DFT results

## rhombohedral HgSn2I4 in R-3m
HSE06 hybrid DFT results
theoretical band gap: 2.07 eV

## tetragonal ordered Hf0.5Ti0.5N in P4/mmm
r2SCAN meta-GGA results
theoretical band gap: 0.00 eV